Relaxed structures from a DFT study of Cd on Al's site at the Al core of the 30° Shockley partial in AlP (F-43m)

They can include metastable forms and reference structures, such as a clean host or a free molecule. Learned potentials proposed many of the starting structures, and made any amorphous part.

The defect in the dipole's cell (Al287CdP288, charge -1), relaxed in r2SCAN:
576
Lattice="20.7067 -18.9869 0.9243 19.6401 18.9869 -0.847 0 0 15.4947" pbc="T T T"
P 12.063 9.065 -0.362
Al 27.747 9.883 -0.299
P 16.6 5.914 -0.201
P 23.326 5.916 -0.161
Al 18.839 6.701 -0.165
Al 25.55 6.713 -0.209
P 18.817 9.072 -0.182
P 25.523 9.076 -0.22
Al 14.314 9.849 -0.25
Al 21.055 9.863 -0.173
P 14.341 12.229 -0.229
Al 16.59 13.019 -0.156
Al 23.296 13.029 -0.166
P 21.167 2.755 -0.082
Al 23.387 3.548 -0.096
P 21.06 12.233 -0.142
P 16.646 15.393 -0.077
P 23.32 15.396 -0.091
Al 21.3 0.387 0.038
Al 18.896 16.201 -0.047
Al 12.553 -2.813 0.247
Al 25.923 -2.781 0.237
P 28.288 -6.723 0.379
Al 10.37 -6.076 0.445
P 30.546 -3.494 0.383
Al 30.533 -5.892 0.469
P 10.398 -3.759 0.451
P 8.106 -6.754 0.579
Al 5.906 -2.774 0.705
Al 32.82 -2.73 0.773
P 5.959 -0.404 0.908
Al 3.794 0.414 0.949
P 39.753 -0.409 1.018
P 32.98 -0.357 1.103
Al 37.554 0.399 1.065
P 4.083 2.778 1.168
Al 6.378 3.509 1.253
P 6.422 5.897 1.337
Al 33.309 3.617 1.4
P 33.351 5.976 1.456
Al 8.683 6.66 1.495
P 9.266 -0.612 1.62
P 11.032 2.696 1.596
P 31.076 2.93 1.573
P 13.216 5.906 1.644
Al 28.872 6.788 1.622
P 28.868 9.135 1.629
Al 10.939 9.88 1.553
Al 13.267 3.527 1.713
P 26.67 5.931 1.724
Al 15.46 6.694 1.723
P 15.449 9.069 1.697
Al 24.409 9.869 1.725
P 17.807 2.76 1.822
P 24.509 2.757 1.85
Al 20.035 3.547 1.843
Al 26.725 3.561 1.785
P 19.972 5.917 1.78
Al 22.203 6.706 1.775
P 22.177 9.075 1.76
Al 17.693 9.858 1.752
P 17.708 12.231 1.781
P 24.407 12.234 1.754
Al 19.95 13.026 1.802
P 28.99 -0.423 1.904
Al 11.381 0.352 1.925
P 19.992 15.397 1.878
Al 22.231 16.207 1.864
P 15.761 -0.404 1.979
P 22.406 -0.411 2
Al 17.965 0.393 1.966
Al 24.614 0.388 1.99
P 18.074 -16.214 2.111
Al 20.313 -15.413 2.084
P 20.324 -3.563 2.111
Al 15.862 -2.771 2.114
Al 22.553 -2.779 2.12
P 20.385 -13.04 2.162
Al 22.63 -12.254 2.177
Al 15.939 -12.232 2.218
P 22.651 -9.88 2.202
Al 18.173 -9.083 2.204
P 18.151 -6.716 2.191
P 24.887 -6.73 2.222
Al 20.382 -5.932 2.175
P 13.658 -3.583 2.192
P 27.086 -3.569 2.206
Al 29.322 -2.746 2.248
Al 31.052 0.65 2.153
P 15.941 -9.868 2.25
Al 24.899 -9.106 2.252
Al 13.687 -5.946 2.251
Al 27.131 -5.943 2.291
Al 9.258 -2.901 2.328
P 29.408 -9.928 2.382
Al 11.48 -9.125 2.367
P 11.482 -6.786 2.382
P 31.665 -6.71 2.432
Al 6.997 -5.956 2.533
Al 33.924 -5.947 2.618
P 7.011 -3.598 2.598
P 33.975 -3.567 2.692
Al 36.248 -2.787 2.791
Al 7.308 0.312 2.79
P 2.683 -0.405 2.854
Al 0.499 0.408 2.901
P 36.447 -0.416 2.983
Al 34.234 0.369 3.044
P 7.558 2.681 3.173
P 34.385 2.755 3.299
Al 32.239 6.767 3.412
Al 9.838 3.438 3.484
P 9.821 5.845 3.456
P 29.994 6.04 3.542
P 12.067 9.072 3.511
Al 30.031 3.693 3.553
Al 12.063 6.679 3.559
Al 14.318 9.858 3.622
Al 27.748 9.902 3.578
P 14.341 12.239 3.64
P 14.426 2.756 3.685
P 27.859 2.765 3.714
Al 16.66 3.545 3.74
P 16.603 5.917 3.673
P 23.326 5.921 3.715
Al 18.841 6.703 3.709
Al 25.551 6.721 3.662
P 18.821 9.074 3.692
P 25.526 9.086 3.655
Al 21.058 9.867 3.7
P 21.067 12.237 3.729
Al 16.593 13.023 3.72
Al 23.303 13.037 3.703
P 21.164 2.757 3.795
Al 23.386 3.552 3.777
P 16.648 15.398 3.801
P 23.341 15.404 3.77
Al 18.902 16.203 3.831
P 12.414 -0.42 3.929
P 19.072 -0.4 3.928
P 25.752 -0.408 3.939
Al 14.608 0.389 3.885
Al 21.288 0.389 3.922
Al 27.969 0.381 3.878
P 21.42 -16.207 4.01
Al 23.678 -15.414 4.03
Al 19.194 -2.768 4.038
Al 16.97 -15.419 4.063
P 17.039 -13.044 4.14
P 23.748 -13.039 4.112
Al 19.274 -12.25 4.108
P 19.29 -9.878 4.137
Al 21.529 -9.092 4.137
P 21.514 -6.719 4.118
Al 17.026 -5.923 4.127
Al 23.754 -5.938 4.145
P 16.972 -3.556 4.067
P 23.7 -3.567 4.075
Al 12.517 -2.785 4.111
Al 25.935 -2.772 4.113
Al 26.01 -12.278 4.185
P 26.035 -9.892 4.197
Al 14.823 -9.076 4.196
P 14.8 -6.713 4.191
P 28.297 -6.711 4.248
P 30.568 -3.468 4.242
P 12.596 -9.866 4.299
Al 28.287 -9.106 4.296
Al 10.348 -5.973 4.305
Al 30.541 -5.877 4.335
P 10.332 -3.63 4.286
P 8.107 -6.733 4.453
Al 5.934 -2.757 4.567
Al 32.865 -2.764 4.634
P 6.024 -0.389 4.684
Al 3.842 0.407 4.77
Al 31.132 0.651 4.764
P 39.755 -0.407 4.911
Al 37.55 0.397 4.947
P 33.195 -0.433 5.019
P 4.101 2.775 5.026
Al 6.399 3.497 5.103
P 6.43 5.892 5.194
Al 33.343 3.635 5.259
P 33.365 5.989 5.324
Al 8.688 6.663 5.363
Al 10.941 9.883 5.426
P 11.028 2.71 5.481
P 31.137 2.905 5.467
P 13.217 5.911 5.519
Al 28.881 6.787 5.49
P 28.869 9.14 5.503
P 9.122 -0.532 5.573
Al 13.257 3.531 5.593
Al 26.727 3.568 5.633
P 26.675 5.938 5.593
Al 15.461 6.697 5.596
Al 22.199 6.71 5.648
P 15.452 9.074 5.569
P 22.175 9.078 5.635
Al 17.697 9.862 5.625
Al 24.406 9.874 5.598
P 24.403 12.237 5.628
P 17.799 2.761 5.699
P 24.514 2.761 5.719
Al 20.028 3.548 5.717
P 19.968 5.918 5.655
P 17.716 12.236 5.653
Al 19.96 13.031 5.675
P 20.015 15.403 5.75
Al 22.262 16.213 5.732
P 29.21 -0.349 5.823
Al 11.221 0.346 5.834
Al 17.924 0.393 5.841
P 15.706 -0.395 5.861
P 22.425 -0.406 5.871
Al 24.641 0.392 5.855
P 18.078 -16.215 5.982
Al 20.319 -15.414 5.957
P 20.389 -13.04 6.036
Al 20.386 -5.927 6.048
P 20.33 -3.558 5.984
Al 15.83 -2.762 5.99
Al 22.56 -2.774 5.993
Al 22.634 -12.251 6.05
Al 15.951 -12.222 6.089
P 15.947 -9.86 6.122
P 22.658 -9.876 6.075
Al 18.178 -9.077 6.077
Al 24.906 -9.096 6.121
P 18.154 -6.71 6.062
P 24.903 -6.716 6.093
Al 13.666 -5.918 6.126
P 13.615 -3.554 6.071
P 27.124 -3.542 6.074
Al 29.366 -2.707 6.114
Al 11.463 -9.067 6.24
Al 27.15 -5.925 6.161
Al 9.204 -2.753 6.209
P 29.41 -9.924 6.253
P 11.441 -6.707 6.26
P 31.666 -6.705 6.302
Al 6.99 -5.943 6.404
Al 33.93 -5.958 6.498
P 7.002 -3.596 6.468
P 33.984 -3.58 6.577
Al 7.27 0.362 6.629
Al 36.254 -2.788 6.672
P 2.765 -0.398 6.72
Al 0.561 0.403 6.771
P 36.462 -0.416 6.887
Al 34.277 0.427 6.931
P 7.531 2.722 7.057
P 34.413 2.79 7.173
P 9.817 5.856 7.332
Al 32.242 6.775 7.272
Al 9.819 3.451 7.352
Al 30.01 3.661 7.391
P 30.007 6.011 7.407
Al 12.061 6.68 7.434
P 12.067 9.074 7.385
Al 27.747 9.918 7.447
P 16.598 5.917 7.549
Al 25.549 6.725 7.532
P 25.527 9.091 7.526
Al 14.32 9.852 7.497
P 14.349 12.23 7.515
P 14.414 2.756 7.564
P 27.838 2.79 7.586
Al 16.65 3.544 7.617
Al 23.384 3.556 7.643
P 23.325 5.924 7.585
Al 18.836 6.704 7.584
P 18.82 9.077 7.567
Al 21.058 9.87 7.575
P 21.07 12.242 7.606
Al 16.599 13.021 7.593
Al 23.308 13.042 7.58
Al 28.01 0.431 7.71
P 21.163 2.758 7.664
P 16.662 15.396 7.674
P 23.353 15.412 7.654
Al 18.918 16.202 7.701
P 12.329 -0.4 7.839
P 19.065 -0.4 7.785
P 25.804 -0.401 7.798
Al 14.545 0.389 7.78
Al 21.283 0.39 7.781
P 21.435 -16.209 7.879
Al 17.003 -15.405 7.939
Al 23.693 -15.42 7.893
P 16.963 -3.555 7.93
P 23.717 -3.559 7.945
Al 19.186 -2.768 7.904
P 17.049 -13.034 8.012
P 23.756 -13.043 7.982
Al 26.015 -12.276 8.044
Al 19.285 -12.244 7.981
P 19.298 -9.873 8.008
Al 21.537 -9.087 8.009
P 21.522 -6.714 7.989
Al 17.021 -5.921 7.994
Al 23.763 -5.933 8.016
Al 12.472 -2.759 8.003
Al 25.957 -2.77 7.981
P 26.037 -9.89 8.065
Al 14.821 -9.071 8.064
P 14.793 -6.709 8.054
P 28.296 -6.711 8.122
P 30.56 -3.481 8.121
P 12.589 -9.854 8.154
Al 28.288 -9.107 8.168
Al 10.311 -5.883 8.201
Al 30.542 -5.89 8.212
P 10.255 -3.516 8.207
P 8.098 -6.716 8.328
Al 5.956 -2.766 8.445
Al 32.842 -2.792 8.503
P 6.131 -0.398 8.583
Al 3.921 0.4 8.66
P 33.099 -0.41 8.824
P 39.8 -0.41 8.773
Al 37.603 0.404 8.815
P 4.102 2.774 8.902
Al 6.378 3.54 8.972
Al 33.369 3.643 9.135
P 6.423 5.922 9.068
P 33.359 5.992 9.189
Al 8.687 6.669 9.24
Al 31.113 0.648 9.26
P 31.124 2.936 9.345
Al 28.877 6.791 9.346
Al 10.941 9.881 9.302
P 10.998 2.698 9.355
P 13.209 5.901 9.396
P 15.448 9.07 9.447
P 28.868 9.142 9.363
Al 13.238 3.516 9.47
Al 26.713 3.575 9.521
P 19.967 5.917 9.527
P 26.672 5.942 9.463
Al 15.453 6.692 9.473
Al 22.199 6.71 9.521
P 22.175 9.078 9.508
Al 17.693 9.86 9.501
Al 24.407 9.875 9.472
P 17.713 12.235 9.531
P 24.407 12.24 9.507
P 17.797 2.759 9.571
P 24.506 2.76 9.585
Al 20.026 3.547 9.588
Al 19.958 13.031 9.551
P 20.013 15.404 9.63
Al 22.261 16.214 9.611
P 15.712 -0.4 9.719
P 22.425 -0.408 9.721
P 29.118 -0.389 9.736
Al 17.927 0.391 9.702
Al 24.639 0.393 9.705
Al 20.335 -15.413 9.83
P 20.33 -3.56 9.847
Al 11.193 0.345 9.802
P 18.096 -16.209 9.86
P 20.397 -13.04 9.908
Al 22.642 -12.253 9.921
P 22.661 -9.877 9.948
Al 18.179 -9.079 9.946
P 18.154 -6.712 9.927
Al 20.387 -5.928 9.916
P 13.611 -3.561 9.932
Al 15.827 -2.765 9.857
Al 22.561 -2.776 9.859
Al 15.953 -12.224 9.961
P 15.946 -9.862 9.987
Al 24.908 -9.099 9.993
P 24.902 -6.719 9.967
Al 13.666 -5.921 9.994
Al 27.148 -5.932 10.04
P 27.119 -3.548 9.956
Al 29.373 -2.765 10.02
P 29.409 -9.921 10.128
Al 11.462 -9.065 10.098
P 11.438 -6.706 10.111
P 31.666 -6.708 10.18
Al 6.994 -5.94 10.289
Al 9.223 -2.744 10.254
Al 33.93 -5.961 10.365
P 7.01 -3.589 10.366
P 33.983 -3.585 10.438
Al 36.252 -2.788 10.536
P 2.779 -0.396 10.59
Al 0.566 0.4 10.648
Al 7.227 0.39 10.579
P 36.46 -0.412 10.711
P 9.307 -0.503 10.827
Al 34.276 0.428 10.795
P 7.49 2.755 10.925
P 34.402 2.794 11.054
Al 32.243 6.769 11.146
Al 9.79 3.437 11.226
P 9.81 5.847 11.209
Al 29.98 3.696 11.314
P 29.995 6.037 11.263
Al 12.053 6.672 11.309
P 12.064 9.068 11.26
Al 27.749 9.898 11.32
P 14.416 2.742 11.436
P 16.597 5.913 11.423
Al 25.548 6.723 11.406
P 18.818 9.072 11.44
P 25.525 9.086 11.399
Al 14.314 9.856 11.373
Al 21.056 9.866 11.449
P 14.337 12.239 11.395
P 21.162 2.756 11.533
P 27.821 2.78 11.461
Al 16.649 3.54 11.49
Al 23.381 3.552 11.516
P 23.325 5.92 11.457
Al 18.836 6.7 11.458
P 21.066 12.236 11.48
Al 16.589 13.025 11.467
Al 23.302 13.036 11.456
P 23.341 15.406 11.535
P 19.079 -0.403 11.642
Al 21.292 0.387 11.641
P 16.643 15.402 11.55
Al 18.9 16.204 11.575
P 12.428 -0.424 11.744
P 25.741 -0.414 11.659
Al 14.618 0.375 11.672
Al 27.934 0.417 11.657
P 21.434 -16.211 11.759
Al 16.997 -15.407 11.813
Al 23.69 -15.423 11.77
P 16.973 -3.561 11.79
P 23.701 -3.569 11.815
Al 19.194 -2.77 11.77
P 17.048 -13.034 11.885
P 23.753 -13.046 11.857
Al 26.009 -12.271 11.924
Al 19.285 -12.247 11.852
P 19.294 -9.875 11.879
P 26.033 -9.889 11.943
Al 14.825 -9.078 11.932
Al 21.533 -9.092 11.881
P 14.802 -6.718 11.915
P 21.514 -6.72 11.86
Al 17.027 -5.926 11.861
Al 23.755 -5.943 11.89
Al 12.513 -2.783 11.892
Al 25.938 -2.782 11.862
P 12.595 -9.867 12.007
Al 28.286 -9.109 12.044
P 28.293 -6.717 12
P 30.568 -3.486 12.018
Al 10.346 -5.972 12.098
Al 30.539 -5.891 12.092
P 10.325 -3.63 12.141
P 8.106 -6.738 12.204
Al 5.937 -2.768 12.326
Al 32.872 -2.784 12.382
P 6.061 -0.396 12.498
P 39.756 -0.405 12.637
Al 3.869 0.404 12.566
P 33.228 -0.467 12.672
Al 37.541 0.396 12.694
P 4.088 2.776 12.788
Al 6.364 3.543 12.856
Al 33.343 3.67 13.022
P 6.417 5.922 12.951
P 33.374 6.018 13.066
Al 8.682 6.667 13.114
P 10.974 2.652 13.225
P 31.114 3.059 13.219
Al 28.878 6.775 13.233
P 28.87 9.124 13.24
Al 10.938 9.879 13.175
Cd 31.095 0.603 13.252
Al 13.229 3.487 13.339
P 13.198 5.878 13.268
P 26.668 5.938 13.337
Al 15.446 6.68 13.344
P 15.442 9.06 13.318
Al 24.404 9.863 13.347
P 17.81 2.759 13.441
Al 26.701 3.573 13.4
P 19.971 5.916 13.4
Al 22.202 6.704 13.395
P 22.173 9.072 13.382
Al 17.688 9.854 13.373
P 17.707 12.229 13.401
P 24.398 12.225 13.38
Al 19.95 13.026 13.423
P 24.495 2.756 13.459
Al 20.036 3.547 13.462
P 19.997 15.399 13.499
Al 22.238 16.21 13.485
P 28.94 -0.473 13.61
P 15.791 -0.412 13.592
P 22.403 -0.413 13.597
Al 11.165 0.292 13.644
Al 17.983 0.393 13.578
Al 24.611 0.387 13.585
P 18.077 -16.217 13.736
Al 20.32 -15.419 13.705
P 20.325 -3.561 13.721
Al 15.865 -2.778 13.731
Al 22.554 -2.779 13.733
P 20.386 -13.045 13.783
Al 22.631 -12.26 13.795
Al 15.96 -12.21 13.836
P 22.649 -9.886 13.822
Al 18.181 -9.075 13.82
P 18.154 -6.71 13.801
P 24.88 -6.741 13.843
Al 20.385 -5.929 13.79
P 13.661 -3.593 13.803
P 27.076 -3.594 13.831
P 15.95 -9.852 13.862
Al 24.896 -9.114 13.872
Al 13.691 -5.952 13.868
Al 27.123 -5.961 13.915
Al 29.312 -2.779 13.89
P 29.406 -9.924 14.004
Al 11.481 -9.133 13.973
P 11.485 -6.794 13.982
P 31.662 -6.713 14.057
Al 9.219 -2.903 14.13
Al 6.987 -5.973 14.159
P 6.981 -3.621 14.241
Al 33.92 -5.952 14.255
P 33.964 -3.575 14.346
Al 36.233 -2.785 14.42
P 2.72 -0.4 14.47
Al 0.522 0.403 14.515
Al 7.093 0.386 14.504
P 36.417 -0.41 14.625
Al 34.206 0.406 14.689
P 9.195 -0.605 14.813
P 7.495 2.734 14.801
P 34.384 2.78 14.925
Al 32.239 6.753 15.031
Al 9.804 3.436 15.101
P 9.809 5.842 15.08
Al 29.977 3.695 15.166
P 29.986 6.04 15.167
Al 12.055 6.67 15.179
P 14.43 2.745 15.303
P 27.813 2.777 15.327
Al 16.662 3.543 15.358
P 12.502 -0.449 15.52
P 19.09 -0.404 15.538
Al 14.671 0.382 15.502
Al 27.88 0.405 15.486
P 21.421 -16.21 15.634
P 25.69 -0.417 15.551
Al 16.974 -15.413 15.688
Al 23.677 -15.418 15.652
P 23.747 -13.044 15.734
Al 19.275 -12.25 15.728
P 21.507 -6.723 15.737
Al 17.033 -5.93 15.743
P 16.984 -3.564 15.678
P 23.688 -3.574 15.693
Al 19.202 -2.771 15.652
P 17.039 -13.039 15.761
Al 26.006 -12.28 15.811
P 19.288 -9.877 15.756
P 26.03 -9.897 15.822
Al 14.826 -9.086 15.814
Al 21.526 -9.094 15.757
P 14.81 -6.726 15.803
Al 23.746 -5.945 15.766
P 12.6 -9.883 15.904
Al 28.282 -9.114 15.92
